DFT results

trigonal PbMg$_{2}$Cl$_{6}$ [P$\bar{3}$1m, #162] by r²SCAN shifted to the HSE06 gap+SOC -> refractive index at long wavelengths 1.87, electronic permittivity 3.50, refractive index at 589 nm 1.92, birefringence at long wavelengths 0.006, birefringence at 589 nm 0.008, Abbe number 23
trigonal Li$_{2}$BaMnV$_{2}$O$_{8}$ [P$\bar{3}$, #147] by r²SCAN+U shifted to the HSE06 gap -> refractive index at long wavelengths 2.02, electronic permittivity 4.08, refractive index at 589 nm 2.09, birefringence at long wavelengths 0.008, birefringence at 589 nm 0.015, Abbe number 20
tetragonal Ba$_{2}$ThS$_{6}$ [P4$_{2}$/nmc, #137] by r²SCAN+rVV10 shifted to the HSE06 gap -> refractive index at long wavelengths 2.32, electronic permittivity 5.39, refractive index at 589 nm 2.44, birefringence at long wavelengths 0.100, birefringence at 589 nm 0.121, onset of direct absorption at 1 per μm 2.66 eV
triclinic K$_{2}$CuSbCl$_{6}$ [P1, #1] by r²SCAN+rVV10 shifted to the HSE06 gap -> refractive index at long wavelengths 1.93, electronic permittivity 3.73, refractive index at 589 nm 2.04, birefringence at long wavelengths 0.142, birefringence at 589 nm 0.224, Abbe number 9.6
monoclinic Pu$_{2}$N$_{2}$F [C2/m, #12] by r²SCAN shifted to the HSE06 gap -> refractive index at long wavelengths 4.62, electronic permittivity 21.3, refractive index at 589 nm 2.16, birefringence at long wavelengths 2.031, birefringence at 589 nm 0.628, onset of direct absorption at 1 per μm 0.47 eV
triclinic K$_{6}$U$_{2}$Mo$_{4}$O$_{21}$ [P$\bar{1}$, #2] by r²SCAN shifted to the HSE06 gap -> refractive index at long wavelengths 1.79, electronic permittivity 3.20, refractive index at 589 nm 1.83, birefringence at long wavelengths 0.043, birefringence at 589 nm 0.051, Abbe number 29
monoclinic CsIr(SO$_{4}$)$_{2}$ [C2/m, #12] by r²SCAN shifted to the HSE06 gap -> refractive index at long wavelengths 1.72, electronic permittivity 2.95, refractive index at 589 nm 1.74, birefringence at long wavelengths 0.021, birefringence at 589 nm 0.026, Abbe number 45
cubic Sr$_{2}$LuUO$_{6}$ [Fm$\bar{3}$m, #225] by r²SCAN+U shifted to the HSE06 gap -> refractive index at long wavelengths 1.98, electronic permittivity 3.91, refractive index at 589 nm 2.02, Abbe number 32, onset of direct absorption at 1 per μm 5.02 eV, computed onset above band gap 1.28 eV
triclinic C$_{10}$H$_{20}$N$_{4}$O$_{3}$ [P$\bar{1}$, #2] by r²SCAN+rVV10 shifted to the HSE06 gap -> refractive index at long wavelengths 1.62, electronic permittivity 2.61, refractive index at 589 nm 1.63, birefringence at long wavelengths 0.102, birefringence at 589 nm 0.110, Abbe number 53
C12H12CdO6 [C2/c] by r²SCAN+rVV10 shifted to the HSE06 gap -> refractive index at long wavelengths 1.91, electronic permittivity 3.65, refractive index at 589 nm 2.08, birefringence at long wavelengths 0.222, birefringence at 589 nm 0.423, Abbe number 5.1
Sr2Bi2S5 [P-3m1] by r²SCAN shifted to the HSE06 gap+SOC -> refractive index at long wavelengths 2.92, electronic permittivity 8.53, refractive index at 589 nm 3.55, birefringence at long wavelengths 0.288, birefringence at 589 nm 0.654, onset of direct absorption at 1 per μm 1.24 eV
Ca3SnBr8 [R-3m] by r²SCAN+rVV10 shifted to the HSE06 gap -> refractive index at long wavelengths 1.92, electronic permittivity 3.70, refractive index at 589 nm 1.99, birefringence at long wavelengths 0.061, birefringence at 589 nm 0.068, Abbe number 19